Task: estimate the r2SCAN result for MoW$_{2}$Si (#40) (constrained to the V$_{2}$MoSi lattice).
Answer: calculated energy gap 0.00 eV